Computed values

Within SevenNet-l3i5 (machine-learned potential), Y2HfN3 [P-3m1] is found to have a G_Hill of 105.5 GPa, an E_Hill of 268.4 GPa, an elastic stiffness constant C11 of 335.1 GPa, an elastic stiffness constant C12 of 129.8 GPa, an elastic stiffness constant C13 of 125.9 GPa and an elastic stiffness constant C33 of 332.0 GPa.